Computed values

compound & system & method & remark & 0 K thermochemical limit for the reaction [eV] \\
\hline
gas-phase dissociative electron attachment e⁻ + Y(iPr-fmd)3 → Y(iPr-fmd)2⁻ + iPr-fmd & iPr-fmd: N,N'-diisopropylformamidinato & r2SCAN-D4//ωB97X-D3(BJ) & not checked against measurements; a ground state's spin is unsure & 5.22 \\
gas-phase dissociative ionization e⁻ + GaCl2(NMe3) → GaCl2⁺ + NMe3 + 2 e⁻ & - & CCSD(T)//ωB97X-D3(BJ) & not checked against measurements & 9.44 \\